Simulation summary

- Ir2P in Fm-3m: LDA density of states within about 0.2 eV of the Fermi level 0.319 states/eV per atom, mean Fermi velocity 9.395 10⁵ m/s
- B2 iron rhodium(110) surface, 4.3-Å-thick slab: optB88-vdW work function 4.74 eV
- FeCoB₂(100) surface in Pmn2₁, orthorhombic, 7.5-Å-thick slab: PBEsol work function 5.14 eV
- Hf4ZrTi3S16 in P-3m1: PBE+D3(BJ) (remark: doubtful: the cell and its end members may not have kept one structure) energy of mixing from HfZrS4 and HfTiS4 in the P-3m1 structure 1.759 meV/atom